* CaMgScWO6 [Cm]: r2SCAN meta-GGA length of lattice vector a 9.323 angstrom, b-axis lattice constant 5.630 angstrom, c 5.355 angstrom, theoretical density 5.589 g cm⁻³, mean nearest-neighbor separation 2.010 angstrom, β angle of the conventional unit cell 124.6 deg
* chalcopyrite ZnSiN2: HSE06 hybrid DFT length of lattice vector a 4.448 angstrom, c 8.289 angstrom, theoretical density 4.921 g cm⁻³, mean nearest-neighbor separation 1.820 angstrom, distance from silicon to the closest atom in its first coordination shell 1.745 angstrom, distance from Si to its farthest first-shell neighbor 1.745 angstrom
* rhombohedral LaBiAl2O6 [R3], +2% biaxial strain in the (0001) plane: r2SCAN meta-GGA length of lattice vector a 5.479 angstrom, c 13.05 angstrom, theoretical density 7.312 g cm⁻³, mean nearest-neighbor separation 2.019 angstrom, distance from aluminum to the closest atom in its first coordination shell 1.896 angstrom, distance from Al to its farthest first-shell neighbor 1.975 angstrom
* trigonal Hf3S3Se2Te [P3m1], +2.25% biaxial strain in the (0001) plane: r2SCAN+D3(BJ) length of lattice vector a 3.804 angstrom, c 18.28 angstrom, theoretical density 6.649 g cm⁻³, mean nearest-neighbor separation 2.639 angstrom, distance from selenium to the closest atom in its first coordination shell 2.679 angstrom, distance from Se to its farthest first-shell neighbor 2.681 angstrom